First-principles data

* YBi$_{3}$O$_{2}$S$_{4}$ (Cm): r2SCAN+D3(BJ) (remark: doubtful: it includes the strain energy of another functional's geometry) E$_{mix}$ (ref. Bi$_{2}$OS$_{2}$ and Y$_{2}$OS$_{2}$, both Ibam) 5.487 meV atom⁻¹